Computed values

PBEsol ΔSCF on r2SCAN+rVV10 geometries predicts that a surface Ti atom (bonded to 8 Si, and to S of the adsorbate; 0.1 Å below the adsorbate-free surface's top heavy atom) beside reacted SOCl2 (split into S (on Si and Ti), O (on Si and Ti) and 2 × Cl (on Ti)) on bare C54-phase TiSi2(001) (coverage 0.64 per nm²) (remark: its lab check passed, but had no case like this; the thin slab distorts; the surface is metastable, as it has a lower form; other products may be lower) has a ΔBE(Ti 2p3/2) vs. the substrate peak of 0.43 eV.
HSE06 ΔSCF on r2SCAN+rVV10 geometries gives a Ti atom (in Br2HOTi; bonded to O and 2 Br, and to 2 O of the surface) of the adsorbed product of the step O-TiBr3* + H2O → O-TiBr2(OH)* + HBr (earlier: TiBr4 binds at O-H and loses Br as HBr) on hydroxyl-covered anatase TiO2(001) with a terminal OH density of 4.7 × 10¹⁴ cm⁻² (coverage 0.78 per nm²) (remark: not checked against measurements; the real surface's full reconstruction is left out; the product may have lower forms; less sure for a transition metal in a compound) a Ti 2p3/2 XPS peak shift in binding energy, referenced to Ti with 4 bonded Br neighbours in TiBr4 vapour of -1.11 eV.
PBEsol ΔSCF on r2SCAN+rVV10 geometries predicts that a surface Ti atom (bonded to 5 N, and to Si of the adsorbate; 0.1 Å below the adsorbate-free surface's top heavy atom) beside reacted SiBr4 (split into Br3Si (on Ti) and Br (on Ti)) on bare (100) face of TiN (coverage 0.86 per nm²) (remark: its lab check passed, but had no case like this; other products may be lower) has a ΔBE(Ti 2p3/2) vs. the substrate peak of 0.00 eV.